Computed values

Within mBEEF, an Au atom occupying a Ru lattice site in InNb₆Ru (Pm3̄, No. 200) (substitution level 1/4) (remark: doubtful: it includes the strain energy of another functional's geometry) is found to have a ΔE_sub of 0.25 eV.
An Au atom occupying a Ti lattice site in 1T-titanium(IV) selenide (substitution level 1/9) was studied in rev-vdW-DF2 (remark: doubtful: it includes the strain energy of another functional's geometry), where its ΔE_sub equals 4.36 eV.
A Ge atom occupying a Sn lattice site in S₃Sn₂Tl₂ (C2/c, No. 15) (substitution level 1/8) was studied in LDA (remark: doubtful: it includes the strain energy of another functional's geometry), where its ΔE_sub equals 0.34 eV.
A Cd atom occupying a Sn lattice site in Sb₂SnTe₄ (R3̄m, No. 166) (substitution level 1/4) was studied in SevenNet-l3i5 (machine-learned potential) (remark: doubtful: it includes the strain energy of another functional's geometry), where its ΔE_sub equals -0.14 eV.
Within TM, Ru substituting for Fe (14-fold site) in NbV4Fe5 (P4/mmm) (1 in 20) (remark: doubtful: it includes the strain energy of another functional's geometry) is found to have a ΔE_sub of -0.57 eV.
Within r2SCAN+SOC, Cs substituting for K in K2CdO2 (Pbcn) (1 in 16) is found to have a ΔE_sub of 0.28 eV.
A Cd atom occupying a Ga lattice site (site 4 of 4) in AsGa₈P₇ (Fmm2, No. 42) (substitution level 1/24) was studied in r2SCAN+D3(BJ) (remark: doubtful), where its ΔE_sub equals 1.53 eV.
Within PBEsol, an O atom occupying a N lattice site (site 1 of 2) in N₆ScZr₅ (C2/m, No. 12) (substitution level 1/18) is found to have a ΔE_sub of -1.54 eV.
Within PET-OMat-S (machine-learned potential), a Cs atom occupying a Ba lattice site in BaMgS₄Si (P2₁/m, No. 11) (substitution level 1/4) is found to have a ΔE_sub of 2.46 eV.
A Hf atom occupying a Sc lattice site in Ni₂Sc (Fd3̄m, No. 227) (substitution level 1/8) was studied in r2SCAN, where its ΔE_sub equals 0.10 eV.
Within r2SCAN+D3(BJ)-ATM, a Ca atom occupying a Sc lattice site in AlB2-type scandium diboride (P6/mmm, No. 191) (substitution level 1/8) is found to have a ΔE_sub of 2.75 eV.
Bi substituting for Ge (next to 4 Si) in SiGe (Imm2) (1 in 16) was studied in PBEsol, where its ΔE_sub equals 1.39 eV.
Within PBEsol, an Ag atom occupying a Hg lattice site (site 1 of 2) in BCuHg₂S₄ (I4̄, No. 82) (substitution level 1/8) is found to have a ΔE_sub of 0.34 eV.
A W atom occupying an As lattice site in AsS₂Sb₂ (C2/m, No. 12) (substitution level 1/6) was studied in r2SCAN+D3(BJ), where its ΔE_sub equals 3.59 eV.
Within rVV10, a P atom occupying a Te lattice site (next to 3 Ti) in MnTe₄Ti (P3̄m1, No. 164) (substitution level 1/16) is found to have a ΔE_sub of 0.38 eV.
V substituting for Zr (6-fold site) in ZrWC2 (P3) (1 in 9) was studied in r2SCAN+SOC, where its ΔE_sub equals 0.65 eV.
Within PBEsol, P substituting for S in Ag2CdSnS4 (I-42m) (1 in 16) is found to have a ΔE_sub of 1.34 eV.
As substituting for Ge (site 2 of 2) in Pd2Ge (P31m) (1 in 9) was studied in PBEsol, where its ΔE_sub equals 0.42 eV.
Within OFR2, Hf substituting for Y (next to 6 S) in Y3SeS2 (P-3m1) (1 in 12) (remark: doubtful: it includes the strain energy of another functional's geometry) is found to have a ΔE_sub of 2.10 eV.
A Hf atom occupying a Sc lattice site in Al₄ScTa (F4̄3m, No. 216) (substitution level 1/4) was studied in r2SCAN, where its ΔE_sub equals 0.09 eV.
Sn substituting for Ga in ScGaN2 (P3m1) (1 in 9) was studied in SevenNet-0 (machine-learned potential), where its ΔE_sub equals 0.81 eV.
Within PBEsol, a Bi atom occupying a Te lattice site (site 1 of 2) in SSeTeZn₃ (Pm, No. 6) (substitution level 1/4) (remark: doubtful) is found to have a ΔE_sub of 1.83 eV.
A Cr atom occupying a Ti lattice site in NiAs-type titanium(II) selenide (P6₃/mmc, No. 194) (substitution level 1/18) was studied in HSE06 (remark: doubtful: it includes the strain energy of another functional's geometry), where its ΔE_sub equals -1.83 eV.
A La atom occupying a Sc lattice site (site 3 of 3) in monoclinic scandium sesquioxide (substitution level 1/12) was studied in PBEsol, where its ΔE_sub equals 1.66 eV.
A Ga atom occupying a Be lattice site in Be₃Te₄Zn (P4̄3m, No. 215) (substitution level 1/12) was studied in PET-OMat-S+D3(BJ) (machine-learned potential), where its ΔE_sub equals 0.80 eV.
Within LDA, Sb substituting for P in U2PN2 (P-3m1) (1 in 6) (remark: doubtful: it includes the strain energy of another functional's geometry) is found to have a ΔE_sub of 1.96 eV.
Within PBEsol, a Re atom occupying a Mg lattice site in alpha-dimagnesium tricarbide (substitution level 1/16) (remark: doubtful) is found to have a ΔE_sub of 3.95 eV.
Within r2SCAN, an Ag atom occupying a Co lattice site in L10 CoPt (substitution level 1/16) is found to have a ΔE_sub of 0.86 eV.
Within PET-OMat-S (machine-learned potential), Au substituting for Pd (site 3 of 3) in Ti4Pd5Zn (P4/mmm) (1 in 20) is found to have a ΔE_sub of 0.47 eV.
Within MACE-MPA-0 (machine-learned potential), an O atom occupying a C lattice site in CHfNTa (P3m1, No. 156) (substitution level 1/9) is found to have a ΔE_sub of -2.42 eV.
A Si atom occupying a Sn lattice site in Pt₆SnZr (P4/mmm, No. 123) (substitution level 1/4) was studied in PET-OMat-S (machine-learned potential), where its ΔE_sub equals 0.42 eV.
Within r2SCAN, a Zr atom occupying a Nb lattice site in Mo₄Nb (I4/m, No. 87) (substitution level 1/5) is found to have a ΔE_sub of 0.31 eV.